Computed values

We ran DFT-r2SCAN on the (100) surface of UTcC2 (space group Pnma) (ending in UTc over C) and found that its surface energy is 2.9 J/m².
When the (001) surface of CaCo2Ge2 (space group I4/mmm) (ending in half a plane of Ca over Ge) is calculated with DFT-r2SCAN, the surface energy is 1.2 J/m².
When trirutile Fe₂TeO₆(100) (terminated by 3 O, with Fe₂Te beneath) is calculated with r²SCAN+U, the surface energy is 1.2 J/m².
We ran DFT-r2SCAN on the (010) surface of AgGaSeS (space group Cc) (ending in AgSe over Ga) and found that its surface energy is 0.4 J/m².
When the (110) surface of Na14LiBa14N6 (space group Fm-3m) (ending in half a plane of Na over 2 Ba, half a plane of Na, 2 Ba, half a plane of Na and 2 N) is calculated with DFT-r2SCAN, the surface energy is 0.3 J/m².
When Co₂B₂O₅(10-2) (space group P-1) (O-terminated, with O and Co₂B₂O beneath) is calculated with r²SCAN+U, the surface energy is 0.5 J/m².
When Sr₃Fe₂O₅(011) (space group Immm) (terminated by half a plane of O, with Fe, O and Sr beneath) is calculated with r²SCAN+U, the surface energy is 0.9 J/m².
We ran r²SCAN+U on Cs₂CrH₄F₁₀(011) (space group P2₁/c) (terminated by HF (out of CsH₂F), with HF₂, CsH (out of CsH₂F) and F beneath) and found that its surface energy is 0.1 J/m².